Computed values

When the gas-phase reaction Ti(NEt2)4 → TiH(NEt2)3 + EtN=CHMe is calculated with ωB97M-V//PBE0-D3(BJ) (remark: not checked against measurements), the enthalpy of activation at 298 K (one step) is 178.3 kJ mol⁻¹, the activation Gibbs energy ΔG‡ at 298 K and 1 bar for a single step is 187 kJ mol⁻¹, the activation Gibbs energy ΔG‡ at 500 K and 1 bar for a single step is 190 kJ mol⁻¹ and the activation Gibbs energy ΔG‡ at 700 K and 1 bar for a single step is 193 kJ mol⁻¹.

When the silylation channel of the gas-phase InCl₃ + SiH₂Cl₂ reaction leading to In(SiHCl₂)Cl₂ + HCl is calculated with PW6B95-D3(BJ)//ωB97X-D3(BJ) (remark: not checked against measurements), the H(TS) − H(separated reactants) at 298 K on the singlet (S = 0) surface is 146.7 kJ mol⁻¹.

When the gas-phase reaction Mg(dmap)2 + H2O → Mg(OH)(dmap) + Hdmap (dmap: 1-dimethylamino-2-propoxo) is calculated with PBE0-D3(BJ) (remark: not checked against measurements; the saddle lies below the separated products; the reactants first form a complex; the barrier from the reactants' complex may be much higher), the apparent enthalpy barrier of the single step at 298 K, relative to infinitely separated reactants is -74.7 kJ mol⁻¹ and the activation entropy at 298 K and 1 bar for a single step, relative to separated reactants is -158 J/(mol K).

When the gas-phase reaction SnBr4 + H2O → SnBr3(OH) + HBr is calculated with ωB97M(2)//PBE0-D3(BJ) (remark: not checked against measurements; the barrier from the reactants' complex may be much higher), the apparent enthalpy barrier of the single step at 298 K, relative to infinitely separated reactants is 79.2 kJ mol⁻¹.

We ran PBE0-D3(BJ) on the gas-phase reaction Al(Me-amd)Cl2 → Al(CH3)Cl2 + CH3NCNCH3 (Me-amd: N,N'-dimethylacetamidinate) (remark: the same calculation in ωB97M-V missed its lab check on main-group barriers; the saddle lies below the separated products; a bond opens before this saddle, over an unknown barrier) and found that its activation enthalpy at 298 K (one step) is 249.2 kJ mol⁻¹ and its ΔS‡(298 K, 1 bar), single step is 4 J/(mol K).

When the gas-phase formation of WOF₃I and HF from WOF₄ and HI by protonolysis is calculated with ωB97M-V//ωB97X-D3(BJ) (remark: this method missed its lab check on activation energies), the H(TS) − H(separated reactants) at 298 K on the singlet (S = 0) surface is 59.1 kJ mol⁻¹.

We ran ωB97M-V//ωB97X-D3(BJ) on the gas-phase abstraction Ni(tmeda)Cl2 + OH → Ni(CH3N(CH3)CH2CHN(CH3)CH3)Cl2 + H2O (tmeda: tetramethylethylenediamine) (remark: this method missed its lab check on activation energies; spin-contaminated) and found that its enthalpy barrier at 298 K with respect to the free reactants on the doublet potential energy surface is 42.8 kJ mol⁻¹.

When the gas-phase reaction SiH3(hmds) → SiH2 + SiMe3(NHSiMe3) (hmds: bis(trimethylsilyl)amido) is calculated with ωB97M(2)//PBE0-D3(BJ) (remark: not checked against measurements), the enthalpy of activation at 298 K (one step) is 297.3 kJ mol⁻¹.

We ran r2SCAN-D4//ωB97X-D3(BJ) on the gas-phase protolysis CoCp2 + N2H4 → Co(NH2NH)Cp + CpH (remark: the same calculation in ωB97M-V missed its lab check on activation energies; the saddle lies below the separated products) and found that its enthalpy barrier at 298 K with respect to the free reactants on the doublet potential energy surface is 87.2 kJ mol⁻¹.

We ran CCSD(T)//PBE0-D3(BJ) on the gas-phase reaction CoCp2 + NH3 → CoCp(NH2) + CpH (remark: not checked against measurements; the saddle lies below the separated products; a ground state's spin is unsure; a large T1 diagnostic; the products need a change of spin; the barrier from the reactants' complex may be much higher) and found that its apparent enthalpy barrier of the single step at 298 K, relative to infinitely separated reactants is 157.3 kJ mol⁻¹.

We ran optB88-vdW//PBE0-D3(BJ) on the gas-phase reaction CH3CHCCCH2 → CH3CCCCH + H2 (remark: the same calculation in ωB97M-V missed its lab check on main-group barriers) and found that its activation enthalpy at 298 K (one step) is 310.1 kJ mol⁻¹.

We ran r2SCAN-D4//ωB97X-D3(BJ) on the gas-phase reaction MoO2Br2 + HOSiH2OSiH2OH → MoO(OSiH2OSiH2OH)(OH)Br2 (path: proton relay through the neighboring OH; second reactant: a molecular model of a pair of neighbouring silanols; surface modeled: silica) (remark: not checked against measurements; the direct proton transfer may be lower) and found that its H(TS) − H(separated reactants) at 298 K on the singlet (S = 0) surface is 25.4 kJ mol⁻¹.